Simulation summary

Crystal; Case; Functional; Scissile Sc–Cl bond distance [Å]; MBO(Sc–Cl) for the bond broken during the reaction; Distance between the C and Cl atoms that become bonded in the reaction [Å]; Mayer bond index of the C-Cl bond that the reaction creates
reactant complex of the gas-phase abstraction ScCp2Cl + CH3 → ScCp2 + CH3Cl; spin-1/2 state; ωB97X-D3(BJ); 2.38; 0.99; 3.37; 0.00